| crystal | symmetry | functional | result |
|---|---|---|---|
| Sc5NiRh4 | P4/mmm, #123 | DFT-r2SCAN | Sc 3d orbital occupancy per atom 1.8; Sc 3d-band center vs. E_F (occupied states) -2.63 eV; Ni 3d orbital occupancy per atom 8.9; Ni 3d-band center vs. E_F (occupied states) -2.17 eV; Rh 4d orbital occupancy per atom 8.4; Rh 4d-band center vs. E_F (occupied states) -2.95 eV |
| Lu5Y3O12 | I212121 | DFT-r2SCAN | O 2p orbital occupancy per atom 4.9; DOS-weighted average of E − E_VBM over occupied O 2p states -1.85 eV |